First-principles data

* ordered SnSe0.25S0.75Te (No. 8): HSE06 (remark: doubtful: it includes the strain energy of another functional's geometry) alloy formation enthalpy from the P21/m parent compounds SnSTe and SnSeTe 0.295 meV atom⁻¹